Calculated properties

AlF adsorbed on Al/Co-terminated CoAl(110)
functional: optB88-vdW//rev-vdW-DF2
remark: the same calculation in rev-vdW-DF2 missed its lab check
binding energy to the surface (negative if bound): -2.75 eV
formation energy E_f with respect to solid aluminum and gaseous HF and H2: -2.91 eV

pair of neutral S and La atoms in vacuum, energies in the center-of-mass system, collision at zero impact parameter, lowest state found
functional: scalar-relativistic CCSD(T)
remark: not checked against measurements
apsis of the collision at 1000 eV: 0.583 Å

B interstitial at the coincidence-site interface between Si-terminated CoSi2(111) and Ta-terminated WC-type TaN(0001), 1 solute per 0.86 nm², 7:12 surface unit cell match, twist angle 10.9°, TaN strain -2.2% and -2.2%
functional: RPBE
remark: the same calculation in r2SCAN missed its lab check; an idealized interface, with no sites tried inside the TaN; the conductor would break within itself first
Rice-Wang embrittlement energy per solute atom, signed negative for embrittlers and positive for cohesion enhancers, solute ending up on the TaN fracture surface: 0.44 eV

4H-carborundum, complex of a C antisite on the Si site and a F dopant on a C site (C_{Si}–F_{C}), ground-state configuration in each charge state
functional: DFT-HSE06
remark: not checked against measurements
change in defect formation energy at -1.5% volumetric strain under hydrostatic deformation, charge state +1, Fermi level at the VBM: -64 meV
change in defect formation energy at +1.5% volumetric strain under hydrostatic deformation, charge state +1, Fermi level at the VBM: 56 meV
ΔE_form (+2% biaxial strain, (001) plane, q = +1, E_F at VBM): 35 meV
ΔE_form (-1% strain, uniaxial stress ∥ [100], q = +1, E_F at VBM, most stable orientation): -5 meV
ΔE_form (+1% strain, uniaxial stress ∥ [100], q = +1, E_F at VBM, most stable orientation): 5 meV

the gas-phase ion-pair formation e⁻ + PtMe2 → PtMe⁻ + CH3⁺ + e⁻
functional: B2GP-PLYP-D3(BJ)//ωB97X-D3(BJ)
remark: not checked against measurements
0 K thermochemical threshold energy: 10.96 eV

solid Ga(C10H18N3)H2 (C10H18N3 has SMILES CN(C)Cc1ccc(CN(C)C)[n-]1), molecular solid, P21/c, 4 f.u. per primitive cell, assumed isostructural with the aluminum analogue
functional: rev-vdW-DF2
mass density: 1.349 g/cm3
lattice parameter along the unique axis: 8.860 Å

O interstitial solute at the (111) TB in MnP-type NiSi, optimal segregation site, A = 1.14 nm² per solute atom
functional: DFT-r2SCAN
distance from the O solute to the nearest Si atom: 1.65 Å
distance from the O solute to the nearest Ni atom: 1.99 Å
QTAIM charge of the O solute: -1.68 e
V_Voronoi of the O solute: 12.0 Å³

a-HfO2 slab with 6.7 surface OH per nm², reaction [I]* + Hf(NMe2)4 → NMe2* + [I]Hf(NMe2)3 (Hf(NMe2)4 = tetrakis(dimethylamido)hafnium) at a full inhibitor layer of iodoethane (bound by EtI → C2H5* + I*; 1.7 per nm²), A = 1.19 nm² per cell
functional: rev-vdW-DF2//r2SCAN+rVV10
remark: not checked against measurements; from a constrained structure, not a true saddle; one patch of a glass that a learned potential made; the constraint may raise the top
apparent barrier (transition state vs. separated reactants): -0.24 eV

c-boron nitride, Ta dopant on a B site (Ta_{B}), neutral defect with 2 unpaired electrons, concentration 1 × 10²⁰ cm⁻³
functional: HSE06 (partly with r2SCAN force constants) + T-matrix and Boltzmann transport
remark: the same calculation in r2SCAN missed its lab check; leaves out scattering by the defect's spin or reorientation; the force constants are rough
κ_L at 200 K: 289 W/m-K
κ_L at 400 K: 281 W/m-K
κ_L at 600 K: 250 W/m-K

bare W(110) surface, 1-octanethiol adsorbed, A = 1.48 nm² per cell
functional: r2SCAN+rVV10
difference in cell dipole moment, after minus before adsorption (positive if its positive end points outward): 0.95 e Å
adsorption-induced change in work function, ΔW: -1.15 eV
adsorption-energy ZPE correction: -0.03 eV
harmonic adsorption entropy at 250 °C and 1 bar: -232 J/(mol K)

diamond cubic elemental silicon (Fd-3m), complex of S on a lattice site and O in an interstitial position (S_{Si}–O_{i}), charge +2, Cs symmetry, atom: the defect's O, with 2 Si as neighbours
functional: DFT-r2SCAN
maximum eigenvalue of the atom's 3×3 on-site Hessian block (all other atoms frozen): 58.0 eV/Å²
on-site force constant along the intermediate principal axis (all other atoms fixed): 4.58 eV/Å²
on-site force constant along the softest direction (all other atoms fixed): 1.58 eV/Å²

Si_Ti in the TiN(001)/a-HfO2/TiN(001) stack with 5.2 excess O per nm², site coordinated to 5 N and 1 O, 0.9 Å from the electrode's surface plane at interface 1, 8.6×10¹³ cm⁻²
functional: DFT-HSE06
remark: one site in one model; the defect moves or rebonds away from this site; includes another atom's leaving its site
Q_Bader(Si): 3.20 e

4H-SiC (P63mc) with Sb on 6.25% of the Si sites (3.0×10²¹ cm⁻³), periodic array of neutral dopants, site beside 4 C (quasi-cubic), at the undoped r2SCAN lattice, site symmetry 3m, no spin-orbit coupling
functional: LAK on r2SCAN geometries
remark: the same calculation in HSE06 missed its lab check; another form is close in energy, and other methods may prefer it
electron effective mass from the plasma frequency (undoped host, rigid bands, same n): 0.522 m0
unscreened plasma energy of the undoped host in the rigid-band approximation at the same electron concentration: 2.83 eV

the gas-phase ion-pair formation e⁻ + CH2CHO → CHCHO⁺ (rearranged) + H⁻ + e⁻, parent molecule: vinoxy radical
functional: r2SCAN-D4//ωB97X-D3(BJ)
remark: not checked against measurements
0 K thermochemical threshold energy: 10.36 eV

N-for-O substitution at the (010)-plane 180° ferroelectric domain wall in o-phase (Pca2_1) Hf0.5Zr0.5O2, with the tetragonal pattern reversed and the polar layers in register, which is locally Pbca, cations ordered in planes that alternate along c, at +1% biaxial strain across the polar axis, charge -1, defect at (0.25, 0.25, 0.25) of the non-polar parent's cell, 4-fold O site, one defect per 53 Å² of wall, wall moving with oxygen crossing the cation plane
functional: r2SCAN on r2SCAN+rVV10 geometries
remark: not checked against measurements
E_b of the pristine domain wall (same wall area): 0.820 eV

gaseous BrF3⁺, doublet, cation of: bromine trifluoride
functional: ωB97X-D3(BJ)
zero-point vibrational energy: 0.185 eV